Computed values

clean GaN(10-10) surface, neutral Sb atom on N's site, 1.32 nm² cell by r²SCAN+rVV10 → top-layer Sb Bader charge -0.39 e, Sb Bader charge (4th atomic layer) -0.67 e, Sb Bader charge, sixth atomic layer -0.69 e